| Compound | Space group | System | Theory | Remark | Highest optical phonon frequency at Γ [cm⁻¹] |
|---|---|---|---|---|---|
| W3MoS2Se6 | P3m1 | +1.5% equibiaxial strain in (0001), other strain components zero | GFN1-xTB (tight binding) | doubtful: it relaxed to a cell whose proportions differ from the given one's by over 8%; without LO-TO splitting | 424 |
| TaVSi2As2 | P4mm | - | PET-OMat-S (machine-learned potential) | without LO-TO splitting | 422 |
| Cs2HfCl4Br2 | C2/m | - | DFT-LDA | without LO-TO splitting | 320 |
| SrThCl6 | R-3 | strained +1.5% in shear between [11-20] and [0001] | r²SCAN+D4 | without LO-TO splitting | 304 |
| VRuNiAu | Pmmm | - | r2SCAN meta-GGA | doubtful; without LO-TO splitting | 231 |
| Zr3S2Se4 | R3 | at p = 1.5 GPa | rVV10 | without LO-TO splitting | 295 |
| Ag2ZnO2 | Ibam | - | SevenNet-0 (machine-learned potential) | without LO-TO splitting | 588 |
| AgLiHgSiS4 | I-4 | using the AgLiHgSiSe4 cell parameters | r2SCAN meta-GGA | without LO-TO splitting | 455 |
| HfSn2Se5Te | Cm | - | r²SCAN+rVV10 | without LO-TO splitting | 232 |
| Hg2ZnSe3 | P3m1 | at p = 2 GPa | r2SCAN meta-GGA | without LO-TO splitting | 224 |
| Ga4AlAs5 | I-4m2 | - | DFT (PBEsol) | without LO-TO splitting | 377 |
| Cd4Zn3S6Se | R3m | at 3 GPa | r2SCAN meta-GGA | without LO-TO splitting | 353 |
| Zn2CdTe3 | Cmc21 | - | DFT-LDA | without LO-TO splitting | 199 |
| FeCu2In4 | I4/mmm | - | DFT (PBEsol) | not the ground state; without LO-TO splitting | 222 |
| PdP2 | C2/c | - | r2SCAN meta-GGA | without LO-TO splitting | 462 |
| TaNbCN | Imm2 | - | DFT (PBEsol) | without LO-TO splitting | 630 |